Computed values

At the HISS level, a (001) film of KNaZnSe2 (about 8 Å thick (on the ordered crystal's own axes), with O for the outermost Se) shows a calculated minimum vertical band gap of 3.128 eV.
According to HSE06, Mn substituting for Cr (next to 8 Cr) in V3Cr4 [R-3] (1 in 16) has a density of states within about 0.4 eV of the Fermi energy of 0.572 states/eV per atom.